Computed values

CaN₂Zr (R3̄m), P2/m order with 50% unlike pairs | N12 | calculated VBM–CBM gap: 0.42 eV